formula, symmetry, theory, total magnetic moment per atom [μB per atom]
RbTl₂Bi, Fm3̄m, r²SCAN+rVV10, 0.00
Ti₂Si, I4/mcm, r2SCAN, 0.00